DFT results

formula	symmetry	theory	linear birefringence	n
LaMgTaO₅ (lanthanum magnesium tantalum oxide)	P4/nmm, tetragonal	r²SCAN, of the electrons alone, at long wavelengths	0.034	1.827
GeSbSe₂F	C2/m, monoclinic	HSE06+D3, of the electrons alone, at long wavelengths	0.693	3.194
ScAlTiO₅ (scandium aluminum titanium oxide)	Amm2, orthorhombic	r²SCAN, of the electrons alone, at long wavelengths	0.010	2.042
LaSc₃C₃ (lanthanum scandium carbide)	R3c, rhombohedral	HSEsol, of the electrons alone, at long wavelengths	0.212	3.893